PET-OMat-S (machine-learned potential) predicts that Ru₂PtAgAl₆ (#38) has an average volume per atom of 14.6 Å³/atom. DFT-PBEsol predicts that Zr₂RhCu₃Al₂ (#156) has a near-Fermi-level density of states (DOS, window half-width ≈ 0.2 eV) of 0.587 states/eV per atom. DFT (LDA) predicts that ReNiSn (F-43m) (remark: doubtful) has a ΔEf of 0.63 eV per atom. rMS-RPBEl predicts that VNiSb (#194) (remark: doubtful: it includes the strain energy of another functional's geometry) has a ΔEf of -0.18 eV per atom.